First-principles data

## MnGaSi(101) surface (I4/mmm, No. 139), film 8.7 angstroms in thickness
DFT (r2SCAN) results
remark: doubtful
calculated band gap: 0.00 eV

## Sr₈Ag(001) surface (I4/mmm, No. 139), film 8.8 angstroms in thickness
hybrid DFT (HSE06) results
remark: doubtful: the k-mesh, or the interpolation on it, may be too coarse
work function: 2.62 eV

## SrRu₂O₆ (P-31m, No. 162), ruthenium-site iron (Fe_Ru), 1 out of 6
DFT (r2SCAN) results
net spin moment of the cell: 0.000 μB
largest spin moment on one atom: 2.263 μB

## Ca₅Ag₄Zn (P4/mmm, No. 123)
SOGGA results
density of states within about 0.2 eV of the Fermi level: 0.736 states/eV per atom

## Ca₂SCl₂ (R-3m, No. 166)
rev-vdW-DF2 results
elastic constant C33: 26.98 GPa
elastic constant C44: 8.38 GPa
Poisson's ratio (Hill average): 0.255

## Hf₂N (dihafnium nitride) (Pnnm, No. 58), (010) slab, film 8.2 angstroms in thickness
DFT (r2SCAN) results
calculated band gap: 0.00 eV

## LaCr₂P₂(101) surface (I4/mmm, No. 139), film 10.7 angstroms in thickness
DFT (PBEsol) results
remark: doubtful
calculated band gap: 0.00 eV

## Be₃HgZn₂Te₆ (P3m1, No. 156), tellurium-site chlorine (Cl_Te) (next to 3 Be and 1 Zn), 1 out of 18
DFT (r2SCAN) results
substitution energy: 0.98 eV